Computed values

According to r2SCAN with semicore states, a Ga atom (bonded to 4 O at 1.80 to 1.87 Å) in amorphous InGaZnO4 with a low mass density of 5.24 g cm⁻³ (non-defective cell, melt-quench realization 1) (remark: such values missed their lab check; a learned potential made the glass) has a quadrupole coupling C_Q of ⁷¹Ga of -14.2 MHz.
According to PBE0-D3(BJ) on r2SCAN+rVV10 geometries, one HCl molecule in low-density amorphous SiO2 (guest in the most stable position of one cell, its centre 3.27 Å from the nearest atom of the empty glass, nearest guest–host pair H–O at 2.00 Å) (remark: not checked against measurements; the glass is a bond-switching model) has a solution energy (from the free gas, negative if bound) of -0.40 eV.